Simulation summary

Mo(OH)Cl4 adsorbed on Mo(111) was studied in r²SCAN+rVV10//rev-vdW-DF2 (remark: the same calculation in rev-vdW-DF2 missed its lab check; some starts fell apart, so it may be short-lived), where its formation energy ΔE_f with respect to solid molybdenum and gaseous HCl, H2O and H2 equals -8.30 eV. Within DD-r²SCAN, the Ti_Hf-N_O complex in monoclinic hafnium dioxide (ground-state structure at each charge state q) (remark: the supercell may bias an open shell's anisotropy; not checked against measurements) is found to have a dE_f/dε_∥ ((001) biaxial strain, tension positive, charge state +2, E_F = E_VBM) of 100 meV/% and a ∂E_form/∂ε for [100] uniaxial loading with free lateral relaxation, tensile strain positive, charge +2, Fermi energy at the VBM of 61 meV/%. Within PBEsol ΔSCF on r²SCAN+rVV10 geometries, a C atom (bonded to 3 H and N; one of 3 alike) of intact adsorbed NMe3 on pristine Ir(111) (adsorbate coverage of 0.98 per nm²) (remark: its lab check passed, but had no case like this) is found to have a C 1s core-electron binding energy (CEBE) from E_F on a scale anchored to one measured line of 285.17 eV. Within ωB97M-V//ωB97X-D3(BJ), the gas-phase dissociative ionization e⁻ + P(SiH3)3 → P(SiH3)2 + SiH3⁺ + 2 e⁻ (remark: not checked against measurements) is found to have an E_th (thermochemical, 0 K) of 11.16 eV. Within HISS, an Al_La center in hexagonal lanthanum(III) oxide in P-3m1 (total magnetization (μB): 0 for q = 0, 1 for q = -1) (remark: depends on the cell's size; the host also self-traps holes; such values missed their lab check) is found to have a vertical PL energy, valence band hole captured by the defect at q = -1 of 4.36 eV. cyclo[CH(SiI)CHCHCHCH]* to cyclo[CH(Si)CHCHCHCH]* + I* over Si-terminated C54-TiSi2(111) was studied in RPBE//rev-vdW-DF2 (remark: not checked against measurements), where its ΔE_rxn (species adsorbed separately) equals 0.07 eV. The reaction Cl(surface) + 1/2 F2(g) → F(surface) + 1/2 Cl2(g) on Si(111), with one Cl on each top Si atom, after replacing 0.9 Cl per nm² by F (1.15 nm² cell) was studied in rev-vdW-DF2//r²SCAN+rVV10 (remark: r2SCAN+rVV10 missed its lab check on metals), where its mean energy of reaction for building up this coverage from zero equals -1.99 eV. gaseous NiF(OH)⁻ (anion of: fluoro(hydroxo)nickel) was studied in ωB97M-V//ωB97X-D3(BJ), where its 2S+1 (ground state) equals 2. Slip by 1/2[110] on (001) in AlAs in F-43m (between atomic planes 1.42 Å apart) was studied in PBEsol on r²SCAN geometries (remark: not checked against measurements), where its unstable stacking energy, atoms relaxed only perpendicular to the fault plane equals 1975 mJ/m². Within LAK on r²SCAN geometries, an O atom (bonded to 3 In and 1 Zn; to 2 In and 2 Zn without the defect; 2.83 Å from the defect) at an O vacancy holding one H (charge -1; as H on metal; the missing O was bonded to 2 In and 1 Zn; nearest metals In at 1.9 Å, In at 2.0 Å, In at 2.6 Å, Ga at 3.2 Å and Ga at 3.3 Å) in amorphous InGaZnO4 cooled from the melt at 270 K/ps (remark: such values missed their lab check; a learned potential made the glass; metals trap two of the electrons, and in HSE06 such forms are almost never as stable as charge +1; includes a lasting rearrangement of the glass) is found to have a ¹⁷O quadrupolar coupling constant C_Q of 3.63 MHz. dissociation of adsorbed CH3C into CH2C* and H* on Al-terminated Al3Ti(110) was studied in rev-vdW-DF2, where its C-H bond length in the transition state (breaking bond) equals 1.66 Å, its ν_imag of the transition state (magnitude, slab frozen) equals 625 1/cm, its net Bader charge of the adsorbate at the transition state equals -2.35 e and its ZPE(TS) − ZPE(reactant state) equals -0.15 eV. gaseous BF3(PMe3) was studied in PBE0-D3(BJ), where its B-F bond length (central atom to ligand) equals 1.376 Å, its B-P bond length (central atom to ligand) equals 2.059 Å, its intrinsic atomic orbital charge on the central B equals 0.71 e and its Bader charge of the central B atom equals 2.31 e. the gas-phase ion-pair formation e⁻ + C4F10 → n-C3F7⁻ + CF3⁺ + e⁻ (parent molecule: decafluorobutane) was studied in r²SCAN-D4//ωB97X-D3(BJ) (remark: not checked against measurements), where its E_th (thermochemical, 0 K) equals 10.90 eV. Within hybrid DFT (HSE06), an O vacancy (charge +1; the missing O was bonded to 2 In and 1 Ga; nearest metals Ga at 2.0 Å, In at 2.1 Å, In at 2.2 Å, Ga at 3.7 Å and In at 3.7 Å) in amorphous indium-gallium oxide (1:1 In:Ga) (remark: not checked against measurements; a learned potential made the glass) is found to have an energy relative to the average of the two neighboring charge states (positive if this form is never stable) of 1.12 eV. gaseous BH2(PH3) (name: dihydrido(phosphine)boron) was studied in B2GP-PLYP-D3(BJ)//ωB97X-D3(BJ) (remark: not checked against measurements), where its IP_vert equals 6.83 eV, its adiabatic ionization energy equals 6.57 eV, its AEA with rearrangement upon electron attachment equals 2.81 eV and its E(neutral) − E(anion) at the rearranged anion geometry equals 3.25 eV. Within detailed balance with unit sticking on rev-vdW-DF2, SiF2 adsorbed on the Si-terminated NbSi2(10-12) surface (remark: this method missed its lab check on binding energies) is found to have a base-10 logarithm of the desorption rate constant in s⁻¹ at 200 °C of -1.8, a base-10 logarithm of the desorption rate constant in s⁻¹ at 300 °C of 1.3 and a base-10 logarithm of the desorption rate constant in s⁻¹ at 400 °C of 3.4. Within transition-state theory on HSE06-D3(BJ)//r²SCAN+rVV10, the ligand transfer F* + GaCl3 → Cl* + GaFCl2, which hands Cl to a top Ga atom (originally bonded to 3 F and 2 O) on surface-fluorinated β-Ga2O3(010), 11.6 F nm⁻² (1.37 nm² surface cell) (remark: r2SCAN+rVV10 missed its lab check on barriers; a higher saddle may lie on the way; a lower path may exist; the products lie above the transition state; the surface is metastable, as it has a lower form) is found to have a log10 of the unimolecular rate constant in s⁻¹ at 150 °C, adsorbed state to transition state of 3.6, a log10 of the unimolecular rate constant in s⁻¹ at 250 °C, adsorbed state to transition state of 5.4 and a log10 of the unimolecular rate constant in s⁻¹ at 350 °C, adsorbed state to transition state of 6.7. a Si₂Ge≡Si• centre near the HfO2/SiO2/Si0.75Ge0.25(001) interface, Si0.75Ge0.25 pseudomorphically strained to Si (0.4 Å into the Si0.75Ge0.25 from interface 1, the upper (001) face of Si0.75Ge0.25 against SiO2, total charge +1, reaction: Si-H + H on an anion → bare Si + H2) was studied in HSE06 + transition-state theory with a kT/h prefactor (remark: one path at one site in one model; this method missed its lab check), where its log10 k_r (s⁻¹, ZPE-corrected, T = 125 °C) equals 1.9 and its log10 k_r (s⁻¹, ZPE-corrected, T = 400 °C) equals 6.6. Within CCSD(T)//ωB97X-D3(BJ), the process GaCl2(NSi2H6)(g) + e⁻ → GaCl(NSi2H6)(g) + Cl⁺(g) + 2e⁻ (remark: not checked against measurements) is found to have an E_th (thermochemical, 0 K) of 17.20 eV. Within RPBE on r²SCAN+rVV10 geometries, a short-circuited Pt(111)/wurtzite Al0.67Sc0.33N(0001)/Pt(111) capacitor (8 cation planes thick, ordered alloy with zigzag chains of the rarer cation, fcc Pt strained to fit the film, abrupt single-domain model, with 1/3 N removed for each outermost cation at its top interface, polarized away from the top interface) (remark: not checked against measurements; includes any change in the interface's reconstruction) is found to have an energy change from the stoichiometric interface (relative to N2 at 0 K, uncorrected) of 0.61 eV per N removed. Within PBE0-D3(BJ) on r²SCAN+rVV10 geometries, the reaction Ge-O + H2O → Ge-OH + H-O of one molecule with one Ge-O bond in GeO2 in the amorphous state (search over bonds of this kind, lowest result) (remark: the same calculation in r2SCAN+rVV10 missed its lab check on reaction energies; a learned potential made the glass) is found to have a reaction energy ΔE referenced to the isolated molecule and the bare glass, negative if favorable of -0.73 eV. Within DFT (r2SCAN), an O atom (bonded to 1 In and 2 Ga; to 2 In and 1 Ga without the defect; 2.06 Å from the defect) at an O vacancy (charge 0; the missing O was bonded to 2 In and 2 Ga; nearest metals Ga at 1.8 Å, In at 1.8 Å, Ga at 2.2 Å, In at 2.8 Å and Ga at 3.5 Å) in amorphous In-Ga oxide (In:Ga = 1:2) (remark: not checked against measurements; a learned potential made the glass; includes a lasting rearrangement of the glass; with the core hole its sign may differ) is found to have an initial-state O 1s core-level binding energy shift relative to the O average in the defect-free film of 0.07 eV and an initial-state O 1s core-level shift (CLS) from the same atom's binding energy in the pristine structure of 0.41 eV. SiI3OC(CH3)(CHC(CH3)(O))* → acac* + SiI3* on the Si-terminated NiSi2(111) surface (acac: acetylacetonate) was studied in RPBE//rev-vdW-DF2 (remark: not checked against measurements; a lower, chelated state may have been missed), where its ΔE_rxn (species adsorbed separately) equals -0.44 eV. Within r²SCAN+rVV10, the reaction Ge2H6(g) → GeH3* + GeH3* (dissociative adsorption) at the two atoms of one dimer (bare Ge and bare Ge) on otherwise H-covered Ge0.875Sn0.125(001)-2×1, strained to the lattice of Ge (−1.9%) (2.56 nm² cell) (remark: one random arrangement of the alloy) is found to have a Ge-Ge distance at the transition state (a bond that the reaction forms, shorter of two) of 2.79 Å, a Ge-Ge distance at the transition state (a bond that the reaction forms, longer of two) of 3.41 Å, a d(Ge–Ge) at the TS (bond cleaved) of 2.66 Å and a lower bound on the imaginary frequency of the transition state of 99 1/cm.